DFT results

Q: What does DFT (PBE) give for an isolated sheet of MoTe2?
A: The E_vac − E_VBM is 4.9 eV.